According to r²SCAN+D3(BJ), Ag<sub>2</sub>MgSiS<sub>4</sub> in I-42m (at 4 gigapascals) has a volume of 20.2 Å³/atom.